At the ωB97M-V/SMD//B3LYP-D4 with no outer waters level, aqueous [FeCl(H2O)5]⁺ (octahedral, quintet) shows a highest occupied molecular orbital (HOMO) energy of -8.713 eV, a LUMO level (possibly a diffuse orbital) of 0.403 eV, a continuum solvation free energy ΔG_solv of -368.6 kJ mol⁻¹ and a dipole moment μ about the centre of mass of 12.77 D.

According to ωB97M-V/SMD//B3LYP-D4 with no outer waters, [Al(HO₂)₃(H₂O)₃]⁰(aq) (octahedral, singlet, ligand bound by 3 O, protonated at O ×3; ligand, in any protonation state: peroxide) has a highest occupied molecular orbital (HOMO) energy of -9.367 eV, a LUMO level (possibly a diffuse orbital) of 0.615 eV, a continuum solvation free energy ΔG_solv of -215.0 kJ mol⁻¹ and a total dipole moment of 15.46 D.

According to ωB97M-V/SMD//B3LYP-D4 with no outer waters, aqueous [MoOF2(OH)(H2O)2] (distorted octahedral, doublet) (remark: a structure keeps a stray imaginary mode) has a highest occupied molecular orbital (HOMO) energy of -9.011 eV, a LUMO level (possibly a diffuse orbital) of 0.071 eV, a continuum solvation free energy ΔG_solv of -179.5 kJ mol⁻¹ and a total dipole moment of 14.89 D.

According to ωB97M-V/SMD//B3LYP-D4 with no outer waters, [Ni(C₃H₄N₂)(OH)(H₂O)₄]+ (solvent: water) (octahedral, triplet, ligand bound by 1 ring N, protonated at ring N; ligand, in any protonation state: pyrazole) has a highest occupied molecular orbital (HOMO) energy of -9.585 eV, a LUMO level (possibly a diffuse orbital) of 0.518 eV, a continuum solvation free energy ΔG_solv of -295.2 kJ mol⁻¹ and a dipole moment μ about the centre of mass of 6.44 D.

At the ωB97M-V/SMD//B3LYP-D4 with no outer waters level, [Ni(CN)(H₂O)₅]+ (solvent: water) (octahedral, triplet, ligand bound by 1 C; ligand, in any protonation state: cyanide) shows a highest occupied molecular orbital (HOMO) energy of -10.184 eV, a LUMO level (possibly a diffuse orbital) of 0.473 eV, a continuum solvation free energy ΔG_solv of -369.6 kJ mol⁻¹ and a dipole moment μ about the centre of mass of 10.75 D.

At the ωB97M-V/SMD//B3LYP-D4 with no outer waters level, aqueous [HfF(OH)3(H2O)2] (distorted octahedral, singlet) shows a highest occupied molecular orbital (HOMO) energy of -10.765 eV, a LUMO level (possibly a diffuse orbital) of 0.604 eV, a continuum solvation free energy ΔG_solv of -186.5 kJ mol⁻¹ and a total dipole moment of 13.91 D.

At the ωB97M-V/SMD//B3LYP-D4 with no outer waters level, [Fe(NH₃)₂(H₂O)₄]²⁺ in aqueous solution (octahedral geometry, quintet state) shows a highest occupied molecular orbital (HOMO) energy of -8.738 eV, a LUMO level (possibly a diffuse orbital) of 0.398 eV, a continuum solvation free energy ΔG_solv of -849.3 kJ mol⁻¹ and a dipole moment μ about the centre of mass of 3.23 D.

According to ωB97M-V/SMD//B3LYP-D4 with no outer waters, Cu(C₂H₅O₇P₂)(H₂O)₄⁻ (aq) (distorted square pyramidal, doublet, ligand bound by 1 phosphoryl O, protonated at alcohol O and phosphoryl O; ligand, in any protonation state: 1-hydroxyethane-1,1-diphosphonate) has a highest occupied molecular orbital (HOMO) energy of -9.251 eV, a LUMO level (possibly a diffuse orbital) of -0.589 eV, a continuum solvation free energy ΔG_solv of -477.6 kJ mol⁻¹ and a dipole moment μ about the centre of mass of 23.21 D.

According to ωB97M-V/SMD//B3LYP-D4 with no outer waters, [Ni(C₆H₆O₇)(H₂O)₃]⁰(aq) (octahedral, triplet, ligand bound by 1 alcohol OH and 2 carboxyl O, protonated at carboxyl O and coordinated alcohol O; ligand, in any protonation state: citrate) has a highest occupied molecular orbital (HOMO) energy of -9.720 eV, a LUMO level (possibly a diffuse orbital) of 0.588 eV, a continuum solvation free energy ΔG_solv of -268.0 kJ mol⁻¹ and a total dipole moment of 19.50 D.

At the ωB97M-V/SMD//B3LYP-D4 with no outer waters level, [TiO(H₂PO₄)(H₂O)₄]+ (solvent: water) (distorted octahedral, singlet, ligand bound by 1 phosphoryl O, protonated at phosphoryl O ×2; ligand, in any protonation state: phosphate) shows a highest occupied molecular orbital (HOMO) energy of -11.125 eV, a LUMO level (possibly a diffuse orbital) of 0.062 eV, a continuum solvation free energy ΔG_solv of -534.8 kJ mol⁻¹ and a dipole moment μ about the centre of mass of 26.10 D.

At the ωB97M-V/SMD//B3LYP-D4 with no outer waters level, [Mn(HPO₄)(H₂O)₅]⁰(aq) (octahedral, sextet, ligand bound by 1 phosphoryl O, protonated at phosphoryl O; ligand, in any protonation state: phosphate) shows a highest occupied molecular orbital (HOMO) energy of -8.957 eV, a LUMO level (possibly a diffuse orbital) of 0.503 eV, a continuum solvation free energy ΔG_solv of -342.2 kJ mol⁻¹ and a total dipole moment of 25.02 D.

According to ωB97M-V/SMD//B3LYP-D4 with no outer waters, [Ga(C₂H₄NO₂)(OH)(H₂O)₃]+ (solvent: water) (octahedral, singlet, ligand bound by 1 amine N and 1 carboxyl O; ligand, in any protonation state: glycinate) has a highest occupied molecular orbital (HOMO) energy of -10.366 eV, a LUMO level (possibly a diffuse orbital) of 0.386 eV, a continuum solvation free energy ΔG_solv of -396.1 kJ mol⁻¹ and a dipole moment μ about the centre of mass of 10.22 D.